DFT results

Cu2PtAl3 (P4/mmm, #123)
functional: HSE06 hybrid DFT
computed band gap: 0.0 eV

V2MoO8 (Cmm2), +2% biaxial strain in the (010) plane
functional: HSE06 hybrid DFT
computed band gap: 2.1 eV